Calculated properties

According to r2SCAN+rVV10, Mg$_{2}$TeSe(010) [Cm, no. 8] (Mg$_{2}$TeSe termination above Mg$_{2}$TeSe) has a half the trace of the surface stress tensor (tensile positive) of 0.1 N/m.
According to r2SCAN, the (001) surface plane of tantalum nickel germanide (TaNiGe) [Pnma, no. 62] (Ni termination above Ge) has a half the trace of the surface stress tensor (tensile positive) of 2.8 N/m.
At the r2SCAN+rVV10 level, the (10-1) surface of La3BiAsO [P21/m] (ending in Bi over 2 La) shows a half the trace of the surface stress tensor (tensile positive) of 0.2 N/m.
According to r2SCAN, A15 vanadium-gallium(100) [Pm-3n, no. 223] (half a plane of V termination above V$_{2}$Ga) has a half the trace of the surface stress tensor (tensile positive) of 1.8 N/m.